DFT results

When the reaction Rh(CH2CHCH2)* → Rh* + CH2CHCH2* on Si-terminated MnP-type RhSi(011) (axes b < a < c) is calculated with harmonic transition-state theory on r2SCAN+rVV10//rev-vdW-DF2 (remark: the same calculation in rev-vdW-DF2 missed its lab check on barriers; no saddle was found on the path), the log10 of the forward rate constant in s⁻¹ (200 °C) is 0.7, the log10 of the forward rate constant in s⁻¹ (300 °C) is 2.9, the log10 of the forward rate constant in s⁻¹ (400 °C) is 4.4 and the log10 of the backward rate constant in s⁻¹ (300 °C, per site at unit coverages) is 10.5.
When the elementary step Al(N(CH3)2)Cl* → Cl* + Al(N(CH3)2)* on the Al/Co termination of CoAl(110) is calculated with harmonic transition-state theory on r2SCAN+rVV10//rev-vdW-DF2 (remark: the same calculation in rev-vdW-DF2 missed its lab check on barriers; the slab's lower magnetic state isn't used), the log10 of the forward rate constant in s⁻¹ (200 °C) is 9.5, the log10 of the forward rate constant in s⁻¹ (300 °C) is 10.1, the log10 of the forward rate constant in s⁻¹ (400 °C) is 10.6 and the log10 of the backward rate constant in s⁻¹ (300 °C, per site at unit coverages) is 8.1.
When the reaction Al(CH3)3Cl* → Al(CH3)2Cl* + CH3* on Co(0001) is calculated with harmonic transition-state theory on r2SCAN+rVV10//rev-vdW-DF2 (remark: the same calculation in rev-vdW-DF2 missed its lab check on barriers; a bond is so stretched that an adsorbate may be little more than its pieces; a reactant or product has no intact minimum), the log10 of the forward rate constant in s⁻¹ (200 °C) is 11.3, the log10 of the forward rate constant in s⁻¹ (300 °C) is 11.5 and the log10 of the forward rate constant in s⁻¹ (400 °C) is 11.6.
We ran harmonic transition-state theory on optB88-vdW//rev-vdW-DF2 on cyclo[CH2CH2CH2CH2CH2CH2CH2CH2]* → cyclo[CH2CH2CH2CH2CH2CH2CH2CH]* + H* on Rh(111) (remark: the same calculation in rev-vdW-DF2 missed its lab check on barriers) and found that its log10 of the forward rate constant in s⁻¹ (200 °C) is 6.0, its log10 of the forward rate constant in s⁻¹ (300 °C) is 7.2, its log10 of the forward rate constant in s⁻¹ (400 °C) is 8.1, its log10 of the backward rate constant in s⁻¹ (300 °C, per site at unit coverages) is 8.6 and its log10 of the reaction probability per collision from the gas (300 °C) is -0.7.